Within linear response in PBEsol, Pb$_4$In$_3$ (space group R$\bar{3}$m) is found to have a λ of 1.02.
Within linear response in r2SCAN, A15 SnTa$_3$ is found to have a λ of 2.07.